Computed values

Hf (0001) on top of BaHfN₂ (001) by r2SCAN+rVV10 (remark: this method failed a lab check: work of separation) -> work of interfacial separation 1.37 J/m2